At the r2SCAN meta-GGA level, NaSr3Be3(BO3)3F4 [R3m] shows a u_rms,∥c(Na, 298 K) of 0.098 Å, an rms thermal displacement of Na atoms normal to the c axis at 298 K of 0.157 Å, a u_rms,∥c(Sr, 298 K) of 0.092 Å, an rms thermal displacement of Sr atoms normal to the c axis at 298 K of 0.098 Å, a u_rms,∥c(Be, 298 K) of 0.089 Å and an rms thermal displacement of Be atoms normal to the c axis at 298 K of 0.085 Å.

At the r2SCAN meta-GGA level, GaPO3S [P1] shows a square root of the a-axis mean-square displacement of Ga at 298 K of 0.094 Å, a square root of the b-axis mean-square displacement of Ga at 298 K of 0.099 Å, a u_rms,∥c(Ga, 298 K) of 0.105 Å, a square root of the a-axis mean-square displacement of P at 298 K of 0.089 Å, a square root of the b-axis mean-square displacement of P at 298 K of 0.094 Å and a u_rms,∥c(P, 298 K) of 0.100 Å.